crystal; space group; functional; site moments (Ni) [μB]; site moments (Fe) [μB]; site moments (Br) [μB]; site moments (Cl) [μB]
NiFe₂Br₆Cl₂; P3̄, No. 147; r2SCAN+U+rVV10; -1.58; 3.78; 0.09; 0.20